Calculated properties

bare GaN(10-10), surface Ga atom (bonded to 3 N; 0.3 Å below the surface's top heavy atom; one of 6 alike) | r2SCAN+rVV10 | length of the shortest gallium–nitrogen bond 1.81 Å | largest bond length d(Ga–N) 1.90 Å